DFT results

With PBEsol ΔSCF on r2SCAN+rVV10 geometries, we obtain for a Si atom (in H7NSi3; bonded to 3 H and N) of reacted trisilylamine (split into H7NSi3 (on Co and Si), H (on Co) and H (on Co and Si)) on adsorbate-free CoSi2(111) cut to expose an intact Si-Co-Si sandwich layer (0.91 nm⁻² coverage) (remark: not checked against measurements; other products may be lower) a core-level Si 2p3/2 binding-energy shift (relative to Si bonded to 3 H and N in gaseous SiH3(NSi2H6), after adding the adsorbate-free surface's work function) of -0.91 eV.
Calculations on gaseous MoOClBr (name: bromochlorooxomolybdenum) with binary-encounter-Bethe (BEB) theory on Hartree-Fock orbitals with an ωB97M-V threshold (remark: not checked against measurements; Hartree-Fock's electronic state may differ from DFT's) yield a peak total electron-impact ionization cross section of 11.8 Å² and an electron energy at the peak of the ionization cross section of 74 eV.
Calculations on the gas-phase dissociation Cl2 → Cl + Cl (parent molecule: chlorine) with B2GP-PLYP-D3(BJ)//ωB97X-D3(BJ) (remark: not checked against measurements) yield a bond dissociation energy at 0 K of 2.28 eV.
With harmonic transition-state theory on RPBE//rev-vdW-DF2, we obtain for Ti(CH2)(CH3)* → Ti(CH3)* + CH2* on Al-terminated Al3Ti(110) (remark: the saddle has no imaginary mode on a rigid slab) a log10 of the forward rate constant in s⁻¹ (200 °C) of 5.8, a log10 of the forward rate constant in s⁻¹ (300 °C) of 7.3, a log10 of the forward rate constant in s⁻¹ (400 °C) of 8.3 and a log10 of the backward rate constant in s⁻¹ (300 °C, per site at unit coverages) of 12.1.
Calculations on the band of the Si-H stretch of SiH2 bonded to Ge and Si (2 modes per cell) at the reacting site after the step Si2H6(g) → Si2H5* + H* (at two bonded surface atoms (bare Ge and bare Ge)) on Si(110) surface with all other sites capped by H (simulation cell of 1.3 nm²) with DFT-PBEsol (remark: not checked against measurements; the product may have lower forms; rough, from few k-points) yield an infrared intensity (per cell, summed over both in-plane directions) of 130 km/mol.
With DFT-r2SCAN, we obtain for a Ga atom (bonded to 4 O; 2.59 Å from the defect) at interstitial H (charge -1; as H on metal; nearest metals In at 1.9 Å, In at 2.2 Å, Ga at 2.6 Å, Ga at 2.6 Å and Zn at 2.8 Å) in amorphous-phase InGaZnO4 (remark: not checked against measurements; a learned potential made the glass; usually not the lowest form at this charge; without the cell's charged background, about 0.2 eV higher per unit of positive charge; with the core hole its sign may differ) an initial-state Ga 1s binding-energy shift (relative to its element's mean in the defect-free film) of 0.33 eV and an initial-state Ga 1s binding-energy shift (relative to the same atom without the defect) of -0.06 eV.
Calculations on interstitial O in a stack of amorphous HfO2 between TaN(001) electrodes (6.6 Å from the electrode's outer plane at interface 1, in the amorphous HfO2, 8.0×10¹³ per cm²) with DFT-HSE06 (remark: one site in one model; the defect moves or rebonds away from this site; includes a wider rearrangement of the stack; only one void was searched; not checked against measurements) yield a formation energy at the electrode's Fermi level (against O2 molecules) of -3.76 eV.
With rev-vdW-DF2, we obtain for CH3C(O)O adsorbed on Ru(10-15) a shortest bond from adsorbate O to surface Ru of 2.05 Å, a longest C-H bond length within the adsorbate of 1.10 Å, a C-C bond length within the adsorbate of 1.50 Å and a C-O bond length within the adsorbate of 1.28 Å.